CaMgF4 in #123; PBE0@PBE; theoretical band gap 9.1 eV
Ru4IrCu3Al6 in #38; PBEsol; formation energy -0.4 eV per atom